Computed values

C1 Mg1 O3 (space group P6_322) by r2SCAN0 => theoretical E_g (direct) 7.52 eV, volumetric mass density 2.98 g/cm³, formation energy ΔE_cp relative to the most competing phases 64 meV/atom; vs lab value: C1 Mg1 O3 (calcite type, R-3c): density 3.009 g/cm³ (298 K, X-ray density)
Ba1 Po1 (space group F-43m) by HSEsol => theoretical E_g (direct) 3.10 eV, volumetric mass density 4.68 g/cm³, formation energy ΔE_cp relative to the most competing phases 341 meV/atom; vs lab value: Ba1 Po1 (halite type, Fm-3m): density 6.3 g/cm³
Rb3FeF5 (space group P4/mmm) by r2SCAN+U => theoretical E_g (direct) 2.87 eV
I1 Sb1 Se1 (space group Pnma) by HSE06 => theoretical E_g (direct) 2.09 eV